product complex of the gas-phase ligand exchange Ta((CH3)3CN)(N(CH3)2)3 + Si2H6 → TaH((CH3)3CN)(N(CH3)2)2 + CH3N(CH3)SiH2SiH3, singlet spin state | ωB97X-D3(BJ) | distance between the Si and N atoms that become bonded in the reaction: 1.80 Å | Si-N MBO (bond formed on reaction): 0.88
the second transition state in the aqueous cleavage of the Si-N bond of Si(OH)3-NH2 (a cluster model of silicon nitride) by H3PO4, 3 further explicit waters, etchant at 1 mol/L, associative path; at this point: Si-N breaks | B3LYP-D4/C-PCM | d(Si–N) for the bond to the leaving group: 2.629 Å | imaginary-mode frequency νi (magnitude): 104 cm-1
fifth transition state in the aqueous cleavage of the Si-N bond of Si(NH2)3-NHSiH3 (a cluster model of silicon nitride) by HF with H3PO4, 3 further explicit waters, etchant at 1 mol/L, its parts already together, associative path; at this point: H transfer | B3LYP-D4/C-PCM | d(Si–N) for the bond to the leaving group: 1.875 Å | imaginary-mode frequency νi (magnitude): 863 cm-1
SiH(NH₂)₂–NHSiH₃ molecule in water, prior to attack on the bond marked by the dash | B3LYP-D4/C-PCM | d(Si–N) for the bond to the leaving group: 1.731 Å
second transition state in the aqueous cleavage of the Si-N bond of Si(OSiH3)3-NHSiH3 (a cluster model of silicon oxynitride) by F⁻, 3 further explicit waters, etchant at 1 mol/L, associative path; at this point: 2 H transfers | B3LYP-D4/C-PCM | d(Si–N) for the bond to the leaving group: 1.813 Å | imaginary-mode frequency νi (magnitude): 1060 cm-1
transition state of the gas-phase reaction Si(CH3)3(NHSi(CH3)3) + SiCl(OSiH3)3 → SiCl(CH3)3 + Si(CH3)3(NHSi(OSiH3)3), singlet path; second reactant: a molecular model of a chloride; surface modeled: silica | ωB97X-D3(BJ) | r(Si–N) for the bond being formed: 1.75 Å | Mayer bond index for the forming Si-N bond: 1.00
transition state of the gas-phase reaction Si(CH3)3(NHSi(CH3)3) + SiH(NH2)3 → SiH(CH3)3 + Si(CH3)3(NHSi(NH2)3), singlet path; second reactant: a molecular model of a hydride on nitride; surface modeled: silicon nitride | ωB97X-D3(BJ) | r(Si–N) for the bond being formed: 1.81 Å | Mayer bond index for the forming Si-N bond: 0.82
second transition state for H₂SO₄-assisted hydrolysis of the Si–N bond in the silicon nitride cluster model Si(OH)₃-NHSiH₃ in aqueous solution, 3 further explicit waters, etchant at 1 mol/L, its parts already together, associative path; at this point: Si-N breaks and H transfer | B3LYP-D4/C-PCM | d(Si–N) for the bond to the leaving group: 2.146 Å | imaginary-mode frequency νi (magnitude): 567 cm-1
the third transition state in the aqueous cleavage of the Si-N bond of Si(OH)3-NHSiH3 (a cluster model of silicon nitride) by F⁻ with NH4⁺, 3 further explicit waters, etchant at 1 mol/L, its parts already together, associative path; at this point: Si-N breaks and H transfer | B3LYP-D4/C-PCM | d(Si–N) for the bond to the leaving group: 2.777 Å | imaginary-mode frequency νi (magnitude): 86 cm-1
the first transition state in the aqueous cleavage of the Si-N bond of Si(NH2)(OH)2-N(SiH3)2 (a cluster model of silicon nitride) by acid hydrolysis with H3O⁺, 3 further explicit waters, etchant at 1 mol/L, associative path; at this point: Si-O forms | B3LYP-D4/C-PCM | d(Si–N) for the bond to the leaving group: 1.707 Å | imaginary-mode frequency νi (magnitude): 72 cm-1 | bond-forming Si–O distance: 2.602 Å | angle θ between the incipient bond and the bond to the leaving group (LG): 84 deg
second intermediate (IM2) in the aqueous-phase, H₃PO₄-promoted hydrolysis of the Si-N bond of silicon nitride modeled as the cluster Si(NHSiH₃)₂(NH₂)-NHSiH₃, 3 further explicit waters, etchant at 1 mol/L, associative path; at this point: adduct | B3LYP-D4/C-PCM | d(Si–N) for the bond to the leaving group: 2.013 Å | new Si–O bond length: 1.655 Å | angle of the new bond relative to the bond to the leaving group: 91 deg
the first intermediate in the aqueous cleavage of the Si-N bond of Si(NH2)(OH)2-NHSiH3 (a cluster model of silicon nitride) by acid hydrolysis with H3O⁺, 3 further explicit waters, etchant at 1 mol/L, associative path; at this point: adduct | B3LYP-D4/C-PCM | d(Si–N) for the bond to the leaving group: 1.738 Å
third intermediate in the aqueous cleavage of the Si-N bond of Si(OH)3-NHSi(CH3)3 (a cluster model of SiCN) by F⁻, 3 further explicit waters, etchant at 1 mol/L, associative path; at this point: adduct | B3LYP-D4/C-PCM | d(Si–N) for the bond to the leaving group: 2.026 Å | new Si–F bond length: 1.750 Å | angle of the new bond relative to the bond to the leaving group: 172 deg
first transition state in the aqueous cleavage of the Si-N bond of Si(OH)3-N(SiH3)2 (a cluster model of silicon nitride) by HF2⁻ with NH4⁺, 3 further explicit waters, etchant at 1 mol/L, its parts already together, associative path; at this point: Si-F forms and H transfer | B3LYP-D4/C-PCM | d(Si–N) for the bond to the leaving group: 1.725 Å | imaginary-mode frequency νi (magnitude): 130 cm-1 | bond-forming Si–F distance: 2.310 Å | angle θ between the incipient bond and the bond to the leaving group (LG): 81 deg
third transition state in the aqueous cleavage of the Si-N bond of Si(NH2)3-NHSi(CH3)3 (a cluster model of SiCN) by HF with H3O⁺, 3 further explicit waters, etchant at 1 mol/L, its parts already together, associative path; at this point: 2 H transfers | B3LYP-D4/C-PCM | d(Si–N) for the bond to the leaving group: 1.793 Å | imaginary-mode frequency νi (magnitude): 1080 cm-1
fifth transition state in the aqueous cleavage of the Si-N bond of Si(NH2)2(OH)-NHSiH3 (a cluster model of silicon nitride) by acetic acid, 3 further explicit waters, etchant at 1 mol/L, associative path; at this point: H transfer | B3LYP-D4/C-PCM | d(Si–N) for the bond to the leaving group: 1.901 Å | imaginary-mode frequency νi (magnitude): 854 cm-1
first intermediate in the aqueous cleavage of the Si-N bond of Si(NH2)(OH)2-NHSiH3 (a cluster model of silicon nitride) by HF with H3O⁺, 3 further explicit waters, etchant at 1 mol/L, its parts already together, associative path; at this point: adduct | B3LYP-D4/C-PCM | d(Si–N) for the bond to the leaving group: 1.717 Å | new Si–F bond length: 1.731 Å | angle of the new bond relative to the bond to the leaving group: 91 deg
the second intermediate in the aqueous cleavage of the Si-N bond of Si(NH2)3-NH2 (a cluster model of silicon nitride) by HF with HCl, 3 further explicit waters, etchant at 1 mol/L, its parts already together, associative path; at this point: adduct | B3LYP-D4/C-PCM | d(Si–N) for the bond to the leaving group: 1.944 Å | new Si–F bond length: 1.659 Å | angle of the new bond relative to the bond to the leaving group: 87 deg
the fourth intermediate in the aqueous cleavage of the Si-N bond of Si(NHSiH3)2F-NHSiH3 (a cluster model of silicon nitride) by water (helped by H2PO4⁻), 3 further explicit waters, etchant at 1 mol/L, associative path; at this point: adduct | B3LYP-D4/C-PCM | d(Si–N) for the bond to the leaving group: 1.990 Å | new Si–O bond length: 1.696 Å | angle of the new bond relative to the bond to the leaving group: 85 deg
reactant complex of the gas-phase reaction Si(CH3)3(NHSi(CH3)3) + Si(OH)2(OSiH3)2 → Si(CH3)3(OSi(OH)(OSiH3)2) + Si(CH3)3(NH2), singlet; second reactant: a molecular model of a geminal silanol; surface modeled: silica | ωB97X-D3(BJ) | r_Si–N (bond cleaved in the reaction): 1.75 Å | Mayer bond index of the Si-N bond that the reaction cleaves: 0.99 | r_H–O (bond cleaved in the reaction): 0.99 Å | Mayer bond index of the H-O bond that the reaction cleaves: 0.84 | distance between the Si and O atoms that become bonded in the reaction: 3.64 Å | Si-O MBO (bond formed on reaction): 0.00
the first transition state in the aqueous cleavage of the Si-N bond of Si(NH2)3-N(SiH3)2 (a cluster model of silicon nitride) by two HF, 3 further explicit waters, etchant at 1 mol/L, its parts already together, associative path; at this point: Si-F forms | B3LYP-D4/C-PCM | d(Si–N) for the bond to the leaving group: 1.720 Å | imaginary-mode frequency νi (magnitude): 75 cm-1 | bond-forming Si–F distance: 2.522 Å | angle θ between the incipient bond and the bond to the leaving group (LG): 85 deg
fourth transition state in the aqueous cleavage of the Si-N bond of Si(NH2)3-N(CH3)SiH3 (a cluster model of SiCN) by HF2⁻, 3 further explicit waters, etchant at 1 mol/L, associative path; at this point: Si-N breaks | B3LYP-D4/C-PCM | d(Si–N) for the bond to the leaving group: 2.560 Å | imaginary-mode frequency νi (magnitude): 73 cm-1
second transition state in the aqueous cleavage of the Si-N bond of Si(OH)3-NH2 (a cluster model of silicon nitride) by water, 2 further explicit waters, in pure water, associative path; at this point: Si-N breaks | B3LYP-D4/C-PCM | d(Si–N) for the bond to the leaving group: 2.435 Å | imaginary-mode frequency νi (magnitude): 177 cm-1
the fourth intermediate in the aqueous cleavage of the Si-N bond of Si(NH2)2(OH)-N(SiH3)2 (a cluster model of silicon nitride) by HF, 3 further explicit waters, etchant at 1 mol/L, associative path; at this point: adduct | B3LYP-D4/C-PCM | d(Si–N) for the bond to the leaving group: 1.969 Å | new Si–F bond length: 1.704 Å | angle of the new bond relative to the bond to the leaving group: 91 deg